Calculated properties

Compound & Space group & Functional & Remark & Mixing energy relative to Ni$_{3}$Cu and Ni$_{3}$Ag in the R$\bar{3}$m structure [meV atom⁻¹] & Isotropic Poisson ratio (VRH) & Longitudinal sound speed in the polycrystalline material [km s⁻¹] & Transverse wave speed c$_{T}$ in a polycrystalline solid [km s⁻¹] & Elastic Debye temperature θ$_{D}$ [K] \\
\hline
monoclinic Ni$_{9}$Cu$_{2}$Ag intermetallic & C2/m, monoclinic & PBEsol & doubtful: it relaxed to a cell whose proportions differ from the given one's by over 8% & 3.857 & 0.322 & 5.732 & 2.936 & 439.6 \\